HSE06 on r2SCAN geometries run on amorphous ternary oxide containing indium and zinc in a mole ratio of 1 to 5, O atom (bonded to 4 Zn; 3.97 Å from the defect) at an O vacancy (charge 0; the missing O was bonded to 4 Zn; nearest metals Zn at 1.7 Å, Zn at 1.9 Å, Zn at 2.1 Å, Zn at 2.8 Å and Zn at 2.9 Å) (remark: such values missed their lab check; a learned potential made the glass; it may ionize in a larger cell) finished: quadrupole coupling C_Q of ¹⁷O = 2.02 MHz
r2SCAN run on amorphous ternary oxide containing gallium and zinc in a mole ratio of 1 to 1, O atom (bonded to 2 Ga and 1 Zn; 3.28 Å from the defect) at an O vacancy holding one H (charge -1; as H on metal; the missing O was bonded to 3 Ga; nearest metals Ga at 1.8 Å, Ga at 1.9 Å, Ga at 2.3 Å, Zn at 3.1 Å and Zn at 3.2 Å) (remark: such values missed their lab check; a learned potential made the glass; metals trap two of the electrons, and in HSE06 such forms are almost never as stable as charge +1) finished: quadrupole coupling C_Q of ¹⁷O = 4.72 MHz, field-gradient asymmetry η = 0.73
r2SCAN with semicore states run on amorphous InGaZnO4 of low density (5.53 g/cm³), O atom (bonded to 2 In and 2 Zn at 2.04 to 2.19 Å), defect-free, quenched sample 3 (remark: such values missed their lab check; a learned potential made the glass) finished: quadrupole coupling C_Q of ¹⁷O = 3.02 MHz
HSE06 on r2SCAN geometries run on amorphous In-Ga-Zn-O (In:Ga:Zn = 1:1:2), O atom (bonded to 3 In; 3.34 Å from the defect) at an O vacancy (charge 0; the missing O was bonded to 1 In, 1 Ga and 2 Zn; nearest metals Zn at 1.6 Å, Zn at 1.7 Å, In at 2.1 Å, Ga at 2.9 Å and Ga at 3.7 Å) (remark: such values missed their lab check; a learned potential made the glass; includes a lasting rearrangement of the glass) finished: quadrupole coupling C_Q of ¹⁷O = 3.57 MHz
LAK on r2SCAN geometries run on amorphous In-Ga-Zn-O (In:Ga:Zn = 2:2:1), O atom (bonded to 3 In at 2.06 to 2.10 Å), quenched, defect-free, sample ID 1 (remark: such values missed their lab check; a learned potential made the glass) finished: quadrupole coupling C_Q of ¹⁷O = 4.39 MHz
r2SCAN run on amorphous ternary oxide containing indium and zinc in a mole ratio of 2 to 1, O atom (bonded to 3 In; 3.06 Å from the defect) at interstitial H (charge -1; as a hydroxyl; nearest metals In at 2.5 Å, In at 2.8 Å, In at 2.8 Å, In at 3.1 Å and In at 3.4 Å) (remark: such values missed their lab check; a learned potential made the glass; metals trap two of the electrons, and in HSE06 such forms are almost never as stable as charge +1; includes a lasting rearrangement of the glass) finished: quadrupole coupling C_Q of ¹⁷O = 3.29 MHz, field-gradient asymmetry η = 0.41
r2SCAN run on amorphous ternary oxide containing indium and zinc in a mole ratio of 1 to 1, O atom (bonded to 1 In and 4 Zn; 4.00 Å from the defect) at an O vacancy holding one H (charge +1; as H on metal; the missing O was bonded to 1 In and 3 Zn; nearest metals Zn at 1.9 Å, Zn at 2.0 Å, Zn at 2.2 Å, In at 2.4 Å and Zn at 3.0 Å) (remark: such values missed their lab check; a learned potential made the glass) finished: quadrupole coupling C_Q of ¹⁷O = 2.79 MHz, field-gradient asymmetry η = 0.20
LAK on r2SCAN geometries run on amorphous In-Ga-Zn-O (In:Ga:Zn = 1:1:4), O atom (bonded to 1 Ga and 2 Zn at 1.82 to 1.94 Å), quenched, defect-free, sample ID 3 (remark: such values missed their lab check; a learned potential made the glass) finished: quadrupole coupling C_Q of ¹⁷O = 3.76 MHz
HSE06 on r2SCAN geometries run on amorphous Ga-Zn oxide (Ga:Zn = 1:2), O atom (bonded to 1 Ga and 2 Zn; 3.63 Å from the defect) at an O vacancy holding two H (charge 0; as two H on metals; the missing O was bonded to 1 Ga and 3 Zn; nearest metals Zn at 1.6 Å, Ga at 1.9 Å, Zn at 1.9 Å, Zn at 3.0 Å and Zn at 3.2 Å) (remark: such values missed their lab check; a learned potential made the glass) finished: quadrupole coupling C_Q of ¹⁷O = 3.88 MHz
LAK on r2SCAN geometries run on amorphous In-Ga-Zn-O (In:Ga:Zn = 5:1:6), O atom (bonded to 2 In, 1 Ga and 1 Zn; 3.50 Å from the defect) at an O vacancy (charge +2; the missing O was bonded to 2 In and 2 Zn; nearest metals Zn at 2.3 Å, In at 2.4 Å, Zn at 2.5 Å, In at 2.6 Å and Zn at 3.0 Å) (remark: such values missed their lab check; a learned potential made the glass) finished: quadrupole coupling C_Q of ¹⁷O = 2.09 MHz
HSE06 on r2SCAN geometries run on amorphous In-Ga-Zn-O (In:Ga:Zn = 2:3:1), O atom (bonded to 2 In, 1 Ga and 1 Zn; 2.75 Å from the defect) at interstitial H (charge -1; as H on metal; nearest metals Ga at 1.6 Å, In at 2.2 Å, Ga at 3.0 Å, Zn at 3.0 Å and Ga at 3.3 Å) (remark: such values missed their lab check; a learned potential made the glass; usually not the lowest form at this charge; includes a lasting rearrangement of the glass; the sign means little, as η is near 1) finished: quadrupole coupling C_Q of ¹⁷O = -2.59 MHz
LAK on r2SCAN geometries run on amorphous ternary oxide containing indium and gallium in a mole ratio of 1 to 1, O atom (bonded to 1 In and 2 Ga at 1.85 to 2.15 Å), quenched, defect-free, sample ID 3 (remark: such values missed their lab check; a learned potential made the glass) finished: quadrupole coupling C_Q of ¹⁷O = 3.81 MHz
r2SCAN run on amorphous In-Ga-Zn-O (In:Ga:Zn = 3:2:1), O atom (bonded to 2 In and 1 Ga; 3.30 Å from the defect) at an O vacancy (charge +2; the missing O was bonded to 3 In and 1 Ga; nearest metals In at 2.1 Å, In at 2.5 Å, In at 2.5 Å, Ga at 2.8 Å and Ga at 3.7 Å) (remark: such values missed their lab check; a learned potential made the glass) finished: quadrupole coupling C_Q of ¹⁷O = 6.14 MHz, field-gradient asymmetry η = 0.47
LAK on r2SCAN geometries run on Ga2O3 in the amorphous phase, O atom (bonded to 3 Ga; 3.76 Å from the defect) at interstitial H (charge -1; as a hydroxyl; nearest metals Ga at 2.5 Å, Ga at 2.5 Å, Ga at 2.8 Å, Ga at 3.0 Å and Ga at 3.0 Å) (remark: such values missed their lab check; a learned potential made the glass; metals trap two of the electrons, and in HSE06 such forms are almost never as stable as charge +1; includes a lasting rearrangement of the glass) finished: quadrupole coupling C_Q of ¹⁷O = 2.70 MHz
LAK on r2SCAN geometries run on amorphous In-Ga-Zn oxide (In:Ga:Zn = 1:4:1), O atom (bonded to 2 In and 1 Ga; 2.58 Å from the defect) at an O vacancy holding one H (charge +1; as H on metal; the missing O was bonded to 1 In and 2 Ga; nearest metals Ga at 1.7 Å, Ga at 1.9 Å, In at 2.2 Å, Ga at 3.4 Å and In at 3.4 Å) (remark: such values missed their lab check; a learned potential made the glass) finished: quadrupole coupling C_Q of ¹⁷O = 4.81 MHz
LAK on r2SCAN geometries run on amorphous ternary oxide containing indium and gallium in a mole ratio of 3 to 1, O atom (bonded to 2 In and 1 Ga; 3.82 Å from the defect) at an O vacancy holding one H (charge +1; as H on metal; the missing O was bonded to 1 In and 2 Ga; nearest metals Ga at 2.1 Å, In at 2.3 Å, Ga at 2.7 Å, Ga at 3.3 Å and In at 3.5 Å) (remark: such values missed their lab check; a learned potential made the glass) finished: quadrupole coupling C_Q of ¹⁷O = 5.39 MHz
LAK on r2SCAN geometries run on amorphous In-Ga-Zn oxide (In:Ga:Zn = 3:1:1), O atom (bonded to 4 In at 2.13 to 2.35 Å), defect-free, quenched sample 3 (remark: such values missed their lab check; a learned potential made the glass) finished: quadrupole coupling C_Q of ¹⁷O = -0.94 MHz
HSE06 on r2SCAN geometries run on amorphous ternary oxide containing indium and zinc in a mole ratio of 5 to 1, O atom (bonded to 4 In; 2.79 Å from the defect) at interstitial H (charge +1; as a hydroxyl; nearest metals In at 2.5 Å, In at 2.6 Å, In at 2.7 Å, In at 2.9 Å and In at 3.0 Å) (remark: such values missed their lab check; a learned potential made the glass; the sign means little, as η is near 1) finished: quadrupole coupling C_Q of ¹⁷O = 1.86 MHz
HSE06 on r2SCAN geometries run on amorphous In-Ga-Zn-O (In:Ga:Zn = 1:3:2), O atom (bonded to 1 In, 1 Ga and 2 Zn at 1.94 to 2.19 Å) (the higher in coupling of 2 such), quenched, defect-free, sample ID 3 (remark: such values missed their lab check; a learned potential made the glass) finished: quadrupole coupling C_Q of ¹⁷O = 2.93 MHz
HSE06 on r2SCAN geometries run on amorphous ternary oxide containing gallium and zinc in a mole ratio of 5 to 1, O atom (bonded to 2 Ga and 1 Zn at 1.81 to 1.98 Å), quenched, defect-free, sample ID 1 (remark: such values missed their lab check; a learned potential made the glass) finished: quadrupole coupling C_Q of ¹⁷O = 4.85 MHz
HSE06 on r2SCAN geometries run on amorphous In-Ga-Zn-O (In:Ga:Zn = 3:1:2), O atom (bonded to 1 In, 1 Ga and 1 Zn; to 1 In, 1 Ga and 2 Zn without the defect; 1.80 Å from the defect) at interstitial H (charge +1; as a hydroxyl; nearest metals In at 2.6 Å, In at 2.7 Å, In at 2.7 Å, Zn at 2.9 Å and Ga at 3.0 Å) (remark: such values missed their lab check; a learned potential made the glass; the structure isn't a minimum in HSE06) finished: quadrupole coupling C_Q of ¹⁷O = 4.11 MHz
r2SCAN with semicore states run on amorphous In-Ga-Zn-O (In:Ga:Zn = 1:2:1), O atom (bonded to 2 In, 1 Ga and 1 Zn at 1.95 to 2.28 Å), quenched, defect-free, sample ID 4 (remark: such values missed their lab check; a learned potential made the glass) finished: quadrupole coupling C_Q of ¹⁷O = 2.47 MHz
LAK on r2SCAN geometries run on amorphous ternary oxide containing gallium and zinc in a mole ratio of 2 to 1, O atom (bonded to 2 Ga and 1 Zn; 2.93 Å from the defect) at interstitial H (charge -1; as H on metal; nearest metals Zn at 1.7 Å, Zn at 1.8 Å, Zn at 1.9 Å, Ga at 3.1 Å and Ga at 3.5 Å) (remark: such values missed their lab check; a learned potential made the glass; usually not the lowest form at this charge; includes a lasting rearrangement of the glass) finished: quadrupole coupling C_Q of ¹⁷O = 5.10 MHz
r2SCAN run on amorphous ternary oxide containing indium and zinc in a mole ratio of 1 to 3, O atom (bonded to 1 In and 3 Zn at 1.93 to 2.20 Å), quenched, defect-free, sample ID 4 (remark: such values missed their lab check; a learned potential made the glass) finished: quadrupole coupling C_Q of ¹⁷O = 2.33 MHz, field-gradient asymmetry η = 0.28
LAK on r2SCAN geometries run on amorphous In-Ga-Zn-O (In:Ga:Zn = 2:1:1), O atom (bonded to 2 In and 2 Zn; 2.62 Å from the defect) at an O vacancy holding one H (charge +1; as H on metal; the missing O was bonded to 1 In, 1 Ga and 2 Zn; nearest metals In at 1.9 Å, Zn at 2.0 Å, Zn at 2.1 Å, Ga at 2.2 Å and Ga at 3.6 Å) (remark: such values missed their lab check; a learned potential made the glass) finished: quadrupole coupling C_Q of ¹⁷O = -2.19 MHz
HSE06 on r2SCAN geometries run on amorphous In2O3, O atom (bonded to 4 In at 2.15 to 2.30 Å), defect-free, quenched sample 1 (remark: such values missed their lab check; a learned potential made the glass) finished: quadrupole coupling C_Q of ¹⁷O = 2.92 MHz
HSE06 on r2SCAN geometries run on amorphous In-Ga-Zn-O (In:Ga:Zn = 2:1:3), O atom (bonded to 2 In and 1 Zn; 2.46 Å from the defect) at an O vacancy holding two H (charge +2; as one H on metal and a hydroxyl; the missing O was bonded to 1 In and 3 Zn; nearest metals Zn at 1.7 Å, Zn at 2.2 Å, Zn at 2.2 Å, In at 2.5 Å and Zn at 3.0 Å) (remark: such values missed their lab check; a learned potential made the glass) finished: quadrupole coupling C_Q of ¹⁷O = 5.67 MHz
r2SCAN run on amorphous In-Ga-Zn oxide (In:Ga:Zn = 1:3:6), O atom (bonded to 2 Ga and 2 Zn; 2.52 Å from the defect) at interstitial H (charge -1; as H on metal; nearest metals Ga at 1.6 Å, Zn at 1.9 Å, Ga at 2.5 Å, Zn at 3.2 Å and Zn at 3.5 Å) (remark: such values missed their lab check; a learned potential made the glass; usually not the lowest form at this charge) finished: quadrupole coupling C_Q of ¹⁷O = -2.36 MHz, field-gradient asymmetry η = 0.64